Calculated properties

| formula | symmetry | case | theory | result |
|---|---|---|---|---|
| SnMgNa2Te4 | I-42m | - | r²SCAN+rVV10 | magnetic moment 0.00 μB/atom |
| Mg2InSbN4 | Pmn21 | - | DFT-r2SCAN | theoretical min. direct gap 1.54 eV; theoretical SOC-corrected band gap 1.54 eV |
| MoMg3O6 | R-3 | - | r²SCAN, of the electrons alone, at long wavelengths | double refraction 0.048; n 2.072 |
| Ti2CaN3 | Immm | - | DFT-r2SCAN | bulk modulus 180 GPa |
| Ti4NbCo5 | P4/mmm | (110) surface | DFT-r2SCAN | surface energy σ 2.35 J/m^2 |
| Sn4Al2O11 | P-1 | - | r²SCAN+rVV10, at 300 K with vibrations | r2SCAN volume at 300 K including vibrational effects 12.46 Å^3/atom |
| Bi3Ba2 | Immm | - | DFT-r2SCAN | bandwidth of hyperbolic dispersion 0.38 eV; chroma 2; CIELAB lightness 76.5; colour coordinate a* 2; b* value 2; minimum ħω_p over polarizations 1.01 eV |
| B3 BeSe | - | - | full matrix elements in PBEsol, on HSE06's bands | hole mobility calculated with full matrix elements 260 cm² V⁻¹ s⁻¹ |